First-principles data

Compound; Space group; Functional; Remark; Result
Sr2Ni3Si2; Pmma, no. 51; DFT-r2SCAN; -; net spin moment 0.0 μB/atom
Sr9Sn3O2; P-3m1, no. 164; DFT-r2SCAN; -; net spin moment 0.0 μB/atom
TlLa4Te3; Pm-3m; r2SCAN+rVV10; -; bulk modulus B 58 GPa
LaNb3O9; C2/m, no. 12; r2SCAN+rVV10; -; net spin moment 0.0 μB/atom
BaCaZr2O6; I4mm; DFT-HSE06; without LO-TO splitting; highest-frequency Γ mode without LO–TO splitting 829 cm⁻¹
Fe4AlSi3; P4/mmm, no. 123; DFT-r2SCAN; -; reflectance difference between polarizations at 633 nm 0 points
ScTi2N3; Immm, no. 71; DFT-r2SCAN; -; net spin moment 0.0 μB/atom
Zn3TeS2; Cc, no. 9; DFT-HSE06; -; calculated energy band gap 2.5 eV